First-principles data

We ran GGA-PBEsol on AsTe2 (space group C2/m) (+3% shear strain between [001] and [010]) and found that its frequency of the lowest Γ-point optical mode (negative values denote imaginary frequencies) is 43.56 cm⁻¹.
We ran SevenNet-0 (machine-learned potential) on TiMoSi3C5 (space group P3m1) and found that its atomic volume is 11 Å³/atom.
We ran GGA-PBEsol on Ru3Ga intermetallic (space group I4/mmm) (remark: without LO-TO splitting) and found that its highest optical phonon frequency at Γ is 248 cm⁻¹.
We ran HSE06 on LaGa6Al intermetallic (space group P4/mmm) and found that its enthalpy of formation is -0.3 eV per atom.
We ran AM05 on ScTi3Ag4 (space group I4mm) and found that its DOS within ~0.2 eV of EF is 0.705 states/eV per atom.
We ran PET-OMat-S (machine-learned potential) on Li5NBr2 (space group Immm) (+2.25% shear strain between [010] and [100]) and found that its frequency of the lowest Γ-point optical mode (negative values denote imaginary frequencies) is 77.80 cm⁻¹.
Measurements on unstrained BeTe (zincblende, F-43m) find a hole mobility of 20 cm²/(V s) (298 K). We ran PBEsol on HSE06 bands+SOC on wurtzite BeTe (-1.2% biaxial strain in the (0001) plane) (remark: doubtful) and found that its one-third of the trace of the electron mobility tensor at 300 K is 431.9 cm² V⁻¹ s⁻¹, its average electron mobility in the strained plane at 300 K is 369.4 cm² V⁻¹ s⁻¹, its cross-plane electron mobility (normal to the strained plane, 300 K) is 557.0 cm² V⁻¹ s⁻¹, its isotropically averaged hole mobility (T = 300 K) is 984.9 cm² V⁻¹ s⁻¹ and its mean μp within the strained plane at T = 300 K is 1248 cm² V⁻¹ s⁻¹.
When AlCuO2 (R-3m) is measured, the thermal conductivity is 3.5 W/(m K) (delafossite, 298 K, bulk material) and the thermal conductivity is 3.5 W/(m K) (delafossite, 298 K). We ran GGA-PBEsol on 3R-AlCuO2 and found that its frequency of the lowest Γ-point optical mode (negative values denote imaginary frequencies) is 153.7 cm⁻¹, its average lattice thermal conductivity at 300 K is 63.26 W m⁻¹ K⁻¹, its κ_lat ⊥ c at 300 K is 56.25 W m⁻¹ K⁻¹, its c-axis phonon thermal conductivity κph at T = 300 K is 77.27 W m⁻¹ K⁻¹ and its directionally averaged lattice thermal conductivity at 300 K without isotope scattering is 64.21 W m⁻¹ K⁻¹.
We ran r2SCAN+rVV10 on Mo2NbSe2Te4 (space group P3m1) (-4.5% biaxial strain in the (0001) plane, other dimensions held) and found that its DOS within ~0.2 eV of EF is 0.424 states/eV per atom, its strain energy is 57.00 meV/atom and its average in-plane stress (σxx + σyy)/2 (tensile > 0) is -8.931 GPa.
We ran PBEsol+DMFT on ScNbAl4 intermetallic (space group F-43m) and found that its largest persistent d-electron local moment in the paramagnet is 0.056 Bohr magnetons, its maximum short-time (τ = 0) d-shell moment is 1.754 Bohr magnetons and its quasiparticle mass enhancement is 1.082.
We ran GGA-PBEsol on the cobalt aluminum germanide Co4Al3Ge (space group P4/mmm) (-3% biaxial strain in the (001) plane) and found that its frequency of the lowest Γ-point optical mode (negative values denote imaginary frequencies) is 110.1 cm⁻¹.
We ran r²SCAN on Zn3MgS2Se2 (space group Pm) and found that its enthalpy of formation is -1.0 eV per atom.
We ran MACE-MPA-0 (machine-learned potential) on Ca2HfOS3 (space group Immm) and found that its enthalpy of formation is -2.2 eV per atom.
When Ti2Mo intermetallic (space group Fmmm) (on the lattice of V2Mo) is calculated with HISS, the calculated E_gap is 0.0 eV.
When PbSi4C (space group Imm2) is calculated with r2SCAN+SOC, the DOS within ~0.2 eV of EF is 0.253 states/eV per atom.
When Ca4Cu3AuGa2 intermetallic (space group Cm) (-1% biaxial strain in the (001) plane) is calculated with r2SCAN+SOC, the atomic volume is 21 Å³/atom.